Simulation summary

1. rock-salt TaC: DFT (LDA) (remark: without LO-TO splitting) highest optical phonon frequency at Γ 572 cm⁻¹